Calculations on lithium beryllium silicate (Li₂BeSiO₄) in Pc, #7 with HSE06 yield a calculated lowest direct bandgap of 8.32 eV and a bandgap calculated with spin–orbit coupling (SOC) of 8.04 eV.
With r2SCAN, we obtain for ordered SrMg₀.₅Zn₂.₅ in Cmcm, #63 an interband contribution to ε2 at 3 eV of 7.4 and an interband contribution to ε2 at 5 eV of 3.1.
With r2SCAN+rVV10, we obtain for C₁₂H₆Br₄ in C2/c, #15 an elastic tensor component C44 of 1.3 GPa, an elastic tensor component C55 of 9.5 GPa, an elastic tensor component C66 of 1.9 GPa, an elastic tensor component C15 of 1.1 GPa, an elastic tensor component C25 of 2.6 GPa and an elastic tensor component C35 of -6.0 GPa.
With r2SCAN, we obtain for Ca₆Mg₇ intermetallic in R-3m, #166 a heat of formation of -0.08 eV per atom.
Calculations on nissonite (Cu₂Mg₂(PO₄)₂(OH)₂·5H₂O) with r2SCAN+U+rVV10 yield a hull distance of 0.0 meV/atom and a mass per unit volume of 2.85 g cm⁻³. Measurements on it find a density of 2.74 g/cm³ (nissonite, calculated from unit cell, X-ray).
With r2SCAN, we obtain for LaPt₆Ga₄ intermetallic in P-6m2, #187 an average atomic basin volume of lanthanum from Bader analysis of 20.0 Å^3, an average atomic basin volume of platinum from Bader analysis of 19.8 Å^3 and an average atomic basin volume of gallium from Bader analysis of 11.4 Å^3.
Calculations on C₁₃H₁₁N₃O₃S in C2, #5 with r2SCAN+rVV10 yield a hull distance of 310 meV/atom, a cohesion energy of 5.01 eV per atom and a mass per unit volume of 1.59 g cm⁻³.
With r2SCAN, we obtain for Rh2PdSn4 in C2/m a hyperbolic bandwidth of 0.00 eV and an avg. Im ε_inter for λ from 800 to 2500 nm of 34.
Calculations on InSiTe in R-3m, #166 with r2SCAN with spin–orbit coupling yield a valence-band spin splitting of 0.00 meV, a valence-band linear Rashba/Dresselhaus spin-splitting coefficient of 0.00 eV Å, a magnitude of the conduction-band spin splitting of 0.00 meV and a spin-splitting parameter α of the conduction band of 0.00 eV Å.
Calculations on HfNiSi₃ (hafnium nickel silicide) in Cmmm, #65 with r2SCAN yield a distance between the nearest nickel and silicon atoms of 2.15 angstrom and a distance between the nearest hafnium and silicon atoms of 2.85 angstrom.
Calculations on NaCoAsO₄ in R-3, #148 with r2SCAN+U yield a volume of 13.7 A^3/atom.
With r2SCAN, we obtain for Zr₂TaCu₆ intermetallic in P6/mmm, #191 an interband contribution to ε2 at 0.5 eV of 41, an interband contribution to ε2 at 0.75 eV of 31, an interband contribution to ε2 at 1 eV of 26, an interband contribution to ε2 at 1.25 eV of 26, an interband contribution to ε2 at 1.5 eV of 40 and an interband contribution to ε2 at 2 eV of 40.
With r2SCAN+U, we obtain for ZnCoPdO₄ (zinc cobalt palladium oxide) in Imma, #74 an electron effective mass along c of 0.36 mₑ, a me*[100] of 0.46 mₑ and an electron effective mass me* along the b direction of 0.61 mₑ.
Calculations on Ba₈NiPdAu₂ intermetallic in P2/m, #10 with r2SCAN yield an average Bader charge of Ba of 0.89 e, an average Bader charge of Ni of -1.74 e, an average Bader charge of Pd of -1.82 e and an average Bader charge of Au of -1.77 e.
With r2SCAN, we obtain for SrAu4Te in F-43m a zz component of the Sr electric-field-gradient tensor in its principal axis system of 0.00 ×10²¹ V/m² and a zz component of the Te electric-field-gradient tensor in its principal axis system of 0.00 ×10²¹ V/m².
With r2SCAN, we obtain for Fr2KAmF6 in Fm-3m an energy separation between the spin-up and spin-down valence band maxima of 4.15 eV and an opposite-spin conduction band edge above the CBM of 1.76 eV.
Calculations on Ba₂SrO₃ (barium strontium oxide) in P-3m1, #164 with r2SCAN yield an electron effective mass for density of states calculations of 1.2 mₑ, a NC (300 K) of 3.4e+19 per cm³, an energy difference between the first and second conduction bands of 1.76 eV, a hole effective mass mp* of 2.2 mₑ, a DOS effective mass m*_DOS (holes) of 7.3 mₑ and an effective density of states at the valence band edge at 300 K of 4.9e+20 per cm³.
With r2SCAN, we obtain for Rb₃Al₂H₉ (rubidium aluminum hydride) in P6₃/mmc, #194 an effective mass of conduction electrons within the a–b plane of 0.49 mₑ and an electron effective mass along c of 0.75 mₑ.
With r2SCAN+U, we obtain for Rb2KPuO5 in Immm a magnitude of the K quadrupole coupling constant of 4.38 MHz and a highest nuclear quadrupole resonance frequency of potassium of 2.19 MHz.
Calculations on Sr₃BiAs (strontium bismuth arsenide) in Pmmn, #59 with r2SCAN+rVV10 yield a me*[100] of 0.37 mₑ, an electron effective mass along c of 0.62 mₑ and an electron effective mass me* along the b direction of 0.75 mₑ.
With r2SCAN+rVV10, we obtain for AgBiSbS₄ in Imma, #74 an elastic tensor component C11 of 83.0 GPa, an elastic tensor component C12 of 44.5 GPa, an elastic tensor component C13 of 51.4 GPa, an elastic tensor component C22 of 89.4 GPa, an elastic tensor component C23 of 62.2 GPa and an elastic tensor component C33 of 80.5 GPa.
With r2SCAN, we obtain for TiPd₅Al intermetallic in P4/mmm, #123 a zz component of the Ti electric-field-gradient tensor in its principal axis system of -1.19 ×10²¹ V/m², an asymmetry parameter of the electric field gradient at Ti of 0.00, a magnitude of the Ti quadrupole coupling constant of 7.08 MHz, a highest nuclear quadrupole resonance frequency of titanium of 1.52 MHz, a zz component of the Al electric-field-gradient tensor in its principal axis system of -0.41 ×10²¹ V/m² and an asymmetry parameter of the electric field gradient at Al of 0.00.
With r2SCAN, we obtain for Y₂FeSn₂ intermetallic in C2/m, #12 a largest sphere-integrated spin magnetisation of 2.75 μ_B.
With HSE06, we obtain for LiCrBO3 in P-1 a magnitude of the largest Cr magnetic moment within atomic spheres of 3.12 μ_B.
With r2SCAN+rVV10, we obtain for KAgSe2 in C2/c an electron effective mass for density of states calculations of 0.65 mₑ, a NC (300 K) of 1.3e+19 per cm³, an energy difference between the first and second conduction bands of 0.72 eV, a hole effective mass mp* of 0.61 mₑ, a DOS effective mass m*_DOS (holes) of 1.4 mₑ and an effective density of states at the valence band edge at 300 K of 4.2e+19 per cm³.
Calculations on BiSiF₇ in P2₁, #4 with r2SCAN yield an elastic tensor component C11 of 70.3 GPa, an elastic tensor component C12 of 36.0 GPa, an elastic tensor component C13 of 42.4 GPa, an elastic tensor component C22 of 60.0 GPa, an elastic tensor component C23 of 19.6 GPa and an elastic tensor component C33 of 140 GPa.
With r2SCAN, we obtain for LaRuRhP₂ (lanthanum ruthenium rhodium phosphide) in I-4m2, #119 an average atomic basin volume of lanthanum from Bader analysis of 21.9 Å^3, an average atomic basin volume of ruthenium from Bader analysis of 16.1 Å^3, an average atomic basin volume of rhodium from Bader analysis of 16.2 Å^3 and an average atomic basin volume of phosphorus from Bader analysis of 17.6 Å^3.
Calculations on La₆Mg₂₃Ge (lanthanum magnesium germanide) in Fm-3m, #225 with r2SCAN yield an unscreened plasma frequency of 2.08 eV, an rms band velocity at the Fermi level of 2.46 ×10⁵ m/s and a product of electrical resistivity ρ and carrier mean free path λ of 33.0 ×10⁻¹⁶ Ω m².
With r2SCAN+rVV10, we obtain for ordered Cs₀.₆Na₀.₄I₀.₆Br₀.₄ in I4/mmm, #139 a mh* (ab plane) of 1.7 mₑ.
Calculations on C₁₆H₂₈N₆O₁₈P₄Zn₂ in P-1, #2 with r2SCAN+rVV10 yield a nitrogen 2p occupation number per atom of 3.5, a mean energy of the filled nitrogen 2p states measured from the valence band edge of -6.44 eV, a hydrogen 1s occupation number per atom of 0.6, a mean energy of the filled hydrogen 1s states measured from the valence band edge of -6.33 eV, a zinc 3d occupation number per atom of 10 and a mean energy of the filled zinc 3d states measured from the valence band edge of -3.80 eV.
With r2SCAN, we obtain for Au₂Ga intermetallic in Cmc2₁, #36 a colour parameter L* of 90, a CIE a* of -1, a yellowness (b*) of 2 and a CIE 1976 a,b chroma of 2.
Calculations on Na₂CoPd₂O₆ (sodium cobalt palladium oxide) in C2/m, #12 with r2SCAN+U yield an electron effective mass me* along the b direction of 1.5 mₑ, an electron effective mass at 13° from the a axis of 1.7 mₑ and an electron effective mass at 13° from the normal to the ab plane of 3.6 mₑ.